Hf1 Pt1 S1 Se3 (P3m1) was studied in optB88-vdW, where its theoretical smallest direct gap equals 1.034 eV.
Within PBEsol, Cs2 F5 Zn1 (P4/mmm) (-2% (001) biaxial strain) is found to have a lowest optical phonon at the zone centre (negative if imaginary) of 56.07 cm⁻¹.
Within r2SCAN, Ge2 Pb1 Si5 (I-42m) is found to have a volume of 22.8 Å³ per atom.
As1 Au1 Te4 (C2/m) (pressurized to 6 GPa) was studied in r²SCAN+SOC, where its density of states within about 0.2 eV of the Fermi level equals 0.426 states/eV per atom.